According to r²SCAN, the Ru (10-11) grain boundary with O segregated to interstitial sites 1 and 2 has a segregation energy per point defect of -2.00 eV, a γ_GB of -4.30 J/m² and a volume expansion per unit boundary area of 1.23 Å. At the r²SCAN level, the W Σ3(112) GB with interstitial F (site 1), interstitial Si (site 3) and substitutional S (tight site) in a 3× supercell shows a segregation energy per point defect of -0.26 eV, a γ_GB of 0.5 J/m², a volume expansion per unit boundary area of 1.03 Å and an area-specific resistance (ASR) of 1.898 fΩ m². At the r2SCAN (VASP, on a learned potential's structure, cutoff ev: 450, mesh ang: 32, semicore: True) level, a Σ7(123) grain boundary in Rh with H in hole 1 and P in hole 3 and H for its roomy atom and S for its tight atom shows a segregation energy per point defect of -0.79 eV. According to r²SCAN, a (11-22) grain boundary in ruthenium with sulfur occupying interstitial position 2 has a segregation energy per point defect of 0.0600 eV, a γ_GB of 0.83 J/m², a volume expansion per unit boundary area of 0.867 Å and an area-specific resistance (ASR) of 0.756 fΩ m². At the r2SCAN (our DFT code, on a learned potential's structure, coarse mesh) level, the Mo Σ7(123) GB with a tight-site vacancy in a 2-fold supercell shows a segregation energy per point defect of -1.68 eV and a γ_GB of 2.685 J/m². According to HSE06 (VASP, on a learned potential's structure, coarse mesh), Cu Σ11(113) GB + C_i (site 1) + C_i (site 3) in a ×3 cell has a segregation energy per point defect of -1.06 eV and a γ_GB of -0.76 J/m². According to r2SCAN (our DFT code, on a learned potential's structure, mesh ang: 32), the Ir Σ5(210) grain boundary with P at interstitial site 1 has a segregation energy per point defect of -2.58 eV. According to r2SCAN (VASP, on a learned potential's structure, cutoff ev: 450, mesh ang: 32, semicore: True), the Rh Σ11(113) grain boundary with H at interstitial site 1 has a segregation energy per point defect of -0.18 eV. At the r2SCAN (VASP, on a learned potential's structure, coarse mesh) level, the Ru Σ7(0001) twist GB with O_i at site 1 and S_Ru at the loose site shows a segregation energy per point defect of -1.67 eV and a γ_GB of 0.0500 J/m². According to r²SCAN, a Σ9(114) boundary in molybdenum with oxygen segregated to interstitial site 2 has a segregation energy per point defect of -1.89 eV, a γ_GB of 0.67 J/m², a volume expansion per unit boundary area of 0.488 Å and an area-specific resistance (ASR) of 0.964 fΩ m². At the r²SCAN level, a (10-15) grain boundary in ruthenium with carbon occupying interstitial position 1 shows a segregation energy per point defect of -1.53 eV, a γ_GB of 1.15 J/m², a volume expansion per unit boundary area of 0.367 Å and an area-specific resistance (ASR) of 0.688 fΩ m². According to r2SCAN (VASP, on a learned potential's structure, cutoff ev: 450, grain ang: 13.5, mesh ang: 32, relaxed ang: 9.5), a Σ5(210) grain boundary in Cu with S for its tight atom, in a 2-fold cell has a segregation energy per point defect of -1.07 eV and a γ_GB of 0.41 J/m². According to HSE06 (our DFT code, on a learned potential's structure, coarse mesh), the W Σ19(116) GB with interstitial B at site 2 has a segregation energy per point defect of -4.07 eV and a γ_GB of 0.94 J/m². According to HSE06 (our DFT code, on a learned potential's structure, coarse mesh), the W Σ3(112) GB with interstitial H at site 1 and Si substituting for W at the loose site has a segregation energy per point defect of -0.33 eV and a γ_GB of 0.0300 J/m². At the r²SCAN level, a Σ3(111) grain boundary in Ir with O in hole 2 shows a segregation energy per point defect of -1.66 eV, a γ_GB of -3.96 J/m², a volume expansion per unit boundary area of 1.25 Å and an area-specific resistance (ASR) of 0.705 fΩ m². According to r²SCAN, the Cu Σ3(112) GB with S (site 1) and O (site 2) interstitials plus substitutional O (small-volume site) has a segregation energy per point defect of -0.73 eV, a γ_GB of -1.55 J/m², a volume expansion per unit boundary area of 2.05 Å and an area-specific resistance (ASR) of 1.879 fΩ m². At the r2SCAN (VASP, on a learned potential's structure, cutoff ev: 450, mesh ang: 32) level, a Σ13(510) grain boundary in Cu (second structure) with vacancies at both the loose site and the tight site shows a segregation energy per point defect of -1.07 eV and a γ_GB of 1.168 J/m². At the r²SCAN level, the S-doped Co Σ11(113) grain boundary (substitution at the loose site) shows a segregation energy per point defect of -0.46 eV and a volume expansion per unit boundary area of 1.17 Å. At the HSE06 (our DFT code, on a learned potential's structure, mesh ang: 32) level, the W Σ3(112) GB with interstitial O at site 1 shows a segregation energy per point defect of -1.69 eV. At the r2SCAN (our DFT code, on a learned potential's structure, cutoff ev: 700, mesh ang: 32) level, a Σ9(221) grain boundary in Cu with C in hole 1 and C in hole 3 and O for its roomy atom and S for its tight atom shows a segregation energy per point defect of -0.67 eV and a γ_GB of -1.37 J/m². At the r²SCAN level, a Σ9(114) grain boundary in Mo with S for its roomy atom shows a segregation energy per point defect of -1.64 eV, a γ_GB of 0.87 J/m², a volume expansion per unit boundary area of 1.33 Å and an area-specific resistance (ASR) of 0.958 fΩ m². According to r²SCAN, a Σ27(115) grain boundary in Cu with substitutional O at the loose site (3-fold supercell) has a segregation energy per point defect of -0.0500 eV, a γ_GB of 0.79 J/m², a volume expansion per unit boundary area of 0.562 Å and an area-specific resistance (ASR) of 0.379 fΩ m². At the r²SCAN level, a Σ3 twist (110) grain boundary in Mo with N in hole 2 shows a segregation energy per point defect of -1.37 eV and a volume expansion per unit boundary area of 0.272 Å. At the r2SCAN (VASP, on a learned potential's structure, cutoff ev: 450, grain ang: 14, mesh ang: 32, relaxed ang: 9, semicore: True) level, the Rh Σ11(113) grain boundary with O at interstitial site 1 shows a segregation energy per point defect of -1.08 eV and a γ_GB of -0.94 J/m².